{"formula": "HfPtNiCu", "sg": "F-43m", "xc": "HSE06 hybrid DFT", "E_form [eV per atom]": -0.57}
{"formula": "tetragonal ZrTi2Pd", "sg": "P4/mmm", "xc": "r2SCAN+rVV10", "atomic volume [Å^3/atom]": 17.5}
{"formula": "2H-SiC", "sg": "P6_3mc", "case": "-1.2% uniaxial strain along [1-100]", "xc": "HSE06 hybrid DFT", "computed VBM–CBM gap [eV]": 3.13, "observed": "unstrained SiC (2H, P63mc): band gap = 3.3 eV"}
{"formula": "rhombohedral ordered Cs0.5RbNa1.5Sb", "sg": "R-3m", "xc": "HSE06 hybrid DFT", "computed VBM–CBM gap [eV]": 0.88}
{"formula": "trigonal In4GaAlP6", "sg": "P3m1", "xc": "PET-OMAD-S+D3(BJ) (machine-learned potential)", "atomic volume [Å^3/atom]": 23.0}
{"formula": "tetragonal FeCd2Ag", "sg": "P4/mmm", "case": "+3% biaxial strain in the (001) plane", "xc": "HSE12s", "net magnetization [μ_B/atom]": 0.82}
{"formula": "SnWO5", "sg": "Cm", "xc": "AM05", "remark": "doubtful", "me* [mₑ]": 0.64}
{"formula": "ZnPb2Br5Cl", "sg": "Cm", "xc": "PET-OMat-S (machine-learned potential)", "lowest zone-center optical phonon frequency (negative if imaginary) [1/cm]": -58.30}
{"formula": "tetragonal YTiS", "sg": "P4/nmm", "xc": "HSE06 hybrid DFT", "compression modulus [GPa]": 94}
{"formula": "tetragonal TaCoGe", "sg": "P4/nmm", "case": "-0.75% uniaxial strain along [001]", "xc": "DFT (PBEsol)", "atomic volume [Å^3/atom]": 13.8}
{"formula": "trigonal ordered In0.25Ga0.75P0.5As0.5", "sg": "P3m1", "case": "at 1 GPa", "xc": "GFN1-xTB (tight binding)", "atomic volume [Å^3/atom]": 23.3}
{"formula": "tetragonal Mo4Cu", "sg": "I4/m", "xc": "EAM (force field)", "atomic volume [Å^3/atom]": 15.3}
{"formula": "RbF2", "sg": "I4/mmm", "xc": "r2SCAN meta-GGA", "remark": "without LO-TO splitting", "highest Γ-point phonon frequency [1/cm]": 418}
{"formula": "rhombohedral Ta6CN5", "sg": "R32", "xc": "HSE06 hybrid DFT", "computed VBM–CBM gap [eV]": 0.00}
{"formula": "rhombohedral InAl5P6", "sg": "R3", "xc": "DFT (PBEsol)", "me* [mₑ]": 0.33}
{"formula": "PoCl", "sg": "C2/m", "xc": "HSE06+D3(BJ)", "remark": "without LO-TO splitting", "highest Γ-point phonon frequency [1/cm]": 268}
{"formula": "orthorhombic MgCuO2", "sg": "Cmme", "xc": "HSE06 hybrid DFT", "remark": "without LO-TO splitting", "highest Γ-point phonon frequency [1/cm]": 554}
{"formula": "monoclinic ordered In0.5Ga0.5PO4", "sg": "C2", "xc": "HSE06 hybrid DFT", "⟨d⟩ from the In site to its 4 NNs [Å]": 2.026}
{"formula": "TiTaSi2", "sg": "Pmc21", "xc": "r2SCAN meta-GGA", "electron-phonon mass enhancement parameter λ": 0.443, "electron MFP at 300 K [nm]": 4.993}
{"formula": "orthorhombic ordered GeSe0.5Te0.5", "sg": "Pmm2", "xc": "optPBE-vdW", "atomic volume [Å^3/atom]": 26.9}
{"formula": "K4ZnSb2", "sg": "R-3m", "xc": "r2SCAN meta-GGA", "lowest zone-center optical phonon frequency (negative if imaginary) [1/cm]": 25.85, "orientationally averaged electronic relative permittivity εr,∞": 4.681, "zero-frequency electronic refractive index (directional average)": 2.163}
{"formula": "orthorhombic ordered RbAl0.25Ga0.75Si0.5Ge0.5", "sg": "Imm2", "xc": "r2SCAN50", "remark": "doubtful: the k-mesh, or the interpolation on it, may be too coarse", "computed lowest direct bandgap [eV]": 2.217}
{"formula": "tetragonal Pd2AgGa", "sg": "P4/mmm", "xc": "r2SCAN meta-GGA", "bulk resistivity at room temperature [micro-ohm cm]": 5.1}
{"formula": "tetragonal W8Hg", "sg": "I4/mmm", "case": "on the lattice of Ta8Hg", "xc": "r2SCAN+SOC", "average DOS within approximately ±0.2 eV of the Fermi level [states/eV per atom]": 0.620}